First-principles data

When MoO2Cl2 adsorbed on a full inhibitor layer of acetic acid (bound by AcOH + OH* → C2H3O2* + H2O; 3.4 per nm²), less one molecule per cell, on amorphous SiO₂ surface bearing 4.1 OH groups per nm² (1.45 nm² surface unit cell) is calculated with transition-state theory on ωB97M-V//r2SCAN+rVV10 (remark: not checked against measurements; one patch of a glass that a learned potential made; the slab has a lower form; with estimated vibrations), the Arrhenius activation energy of molecular desorption (400 °C) is 0.86 eV, the log10 of the rate constant of molecular desorption in s⁻¹ (250 °C) is 9.3, the log10 of the rate constant of molecular desorption in s⁻¹ (400 °C) is 11.2 and the log10 of the rate constant of molecular desorption in s⁻¹ (550 °C) is 12.3. We ran r2SCAN+rVV10 on the band of the Ru-Mo stretch of Mo bonded to five F and three Ru (mixed with the skeletal bend at Mo bonded to five F and three Ru; motion of the slab's own bonds; one mode per cell) at the reacting site after the step MoF6 → MoF5* + F* on bare Ru(0001) (1.0 nm² cell) (remark: the product may have lower forms) and found that its mean length of the stretching bonds is 2.263 Å, its Cartesian force constant between the bond's two atoms (along the bond) is 12.1 eV/Å² and its share of the named motion in the band is 27 %. We ran LAK on r2SCAN geometries on a Zn atom (bonded to 4 O at 1.89 to 2.16 Å) in amorphous InGaZnO4 (cooled at 270 K/ps) (defect-free, quenched sample 4) (remark: such values missed their lab check; a learned potential made the glass) and found that its quadrupole coupling C_Q of ⁶⁷Zn is 40.2 MHz. We ran r2SCAN meta-GGA on B at the Mo(110)/N-terminated wurtzite AlN(0001̄) coincidence interface (1 solute per 0.84 nm², 6:5 surface unit cell match, twist angle 19.5°, AlN strain 1.4% and -0.6%) (remark: not checked against measurements; an idealized interface, with no sites tried inside the AlN) and found that its segregation energy from an interstitial site in bulk Mo (negative if bound) (most stable site) is -1.80 eV. We ran transition-state theory on optB88-vdW//r2SCAN+rVV10 on (diethylamino)trimethylsilane adsorbed on amorphous HfO₂ surface bearing 6.7 OH groups per nm² (lateral cell area 1.19 nm², under 10 Pa of gas) (remark: not checked against measurements; one patch of a glass that a learned potential made) and found that its log10 of the equilibrium fractional coverage by the intact molecule, ignoring reactions (250 °C) is -4.4. We ran ωB97M-V//ωB97X-D3(BJ) on the gas-phase dissociation ZnMe(CH2tBu) → ZnMe + CH2tBu (remark: not checked against measurements) and found that its bond dissociation energy at 0 K is 3.04 eV. When indium-doped ZrO₂ in the polar Pca2_1 phase, In on 12.5% of cation sites with compensating V_O on 3.12% of O sites (zero stress, one Zr₂₈In₄O₆₂ special quasirandom structure (SQS)) is calculated with DFT (PBEsol) (remark: not checked against measurements), the mean optical permittivity is 5.39. We ran rev-vdW-DF2 on an atomic C overlayer on Si-terminated IrSi(011), with axes b < a < c (1.57 nm² surface supercell) (remark: the surface itself rearranges) and found that its work function (5.1 per nm²) is 4.88 eV and its mean Bader charge per adsorbate (5.1 per nm²) is -1.68 e.